Computed values

Crystal & Case & Method & Outward dipole moment of the cell at the transition state relative to the unreacted surface [e Å] & TS partial charge on the reacting Si atom (Hirshfeld partitioning) [e] & TS partial charge on the reacting H atom (Hirshfeld partitioning) [e] & TS partial charge on the reacting Zr atom (Hirshfeld partitioning) [e] & TS partial charge on the reacting Cl atom (Hirshfeld partitioning) [e] & Outward dipole moment change Δμ per cell after the reaction step, relative to the surface before it, excluding any gas-phase product [e Å] \\
\hline
H/Si(111) at a coverage of one H on each first-layer Si & reaction Si-H* + ZrCl4 → Si-ZrCl3* + HCl (ligand exchange on a hydrogen-ended surface), slab area 1.15 nm² per cell & r2SCAN+rVV10 & -0.19 & -0.11 & 0.03 & 0.80 & 0.00 & -0.03 \\